Simulation summary

crystal & space group & system & method & result & measured \\
\hline
CuBe2GaS4 & I-4 & temperature: 300, bands: hse06, carriers: holes, doping: 19 & r2SCAN's bands fitted to HSE06's (with spin-orbit coupling) & band-gap energy of the bands employed, from HSE06 with spin-orbit coupling (SOC) 3.35 eV & - \\
Cs$_{2}$SiAsP & C2/m & - & r2SCAN+rVV10 & density ρ 3.96 g/cm³; E$_{compound}$ − E$_{competing}$ phases -1 meV atom⁻¹; energy of cohesion 3.23 eV/atom & - \\
defect stannite HgIn$_{2}$Te$_{4}$ & - & - & HSE06 hybrid DFT & theoretical E$_{g}$^dir 1.20 eV & band gap = 0.9 eV (defect stannite, single crystal, 300 K, direct, E perpendicular to c, electroreflectance) \\
BeHCO & P3m1 & - & optB86b-vdW & average volume per atom 6.4 Å³ per atom & - \\
Tl$_{3}$VSe$_{4}$ & I$\bar{4}$3m & - & r2SCAN+rVV10 & magnetization M 0.00 μB per atom & - \\
W2O5Cl2 & Cmm2 & - & r2SCAN+U+rVV10 & theoretical E$_{g}$^dir 2.13 eV & - \\
KTlNb$_{2}$O$_{6}$ & R3m & - & r2SCAN meta-GGA & density ρ 6.49 g/cm³; E$_{compound}$ − E$_{competing}$ phases 36 meV atom⁻¹; energy of cohesion 5.80 eV/atom & - \\
InAlSiO4 & P63 & - & HSE06 hybrid DFT & theoretical E$_{g}$^dir 4.43 eV & - \\
Zn$_{2}$(NH$_{2}$)F$_{3}$ & Pc & - & r2SCAN+rVV10 & bulk modulus 25 GPa & - \\
NaAuTe & Pmma & - & r2SCAN, of the electrons alone, at long wavelengths & double refraction 1.160 & - \\
Cs₂NaSbCl₆ double perovskite & Fm3̄m, cubic & - & HSE06+D3 & theoretical E$_{g}$^dir 4.08 eV; density ρ 3.41 g/cm³; E$_{compound}$ − E$_{competing}$ phases 0 meV atom⁻¹ & - \\
CaLa3P2Te2 & R-3m & - & isotropic Eliashberg theory in PBEsol & superconducting critical temperature T$_{c}$ from the isotropic Eliashberg equations 0.0 K & - \\